DFT results

formula & symmetry & functional & theoretical band gap [eV] \\
\hline
CsSiNH$_{4}$F$_{14}$ & P2$_{1}$ & r2SCAN & 4.8 \\